Calculated properties

According to DFT-HSE06, Cd4As5P3 (P1) has a cell volume per atom of 26.1 Å³/atom.
According to DFT-HSE06, Cs2SnBrI3 (Immm, No. 71) has a cell volume per atom of 50.8 Å³/atom.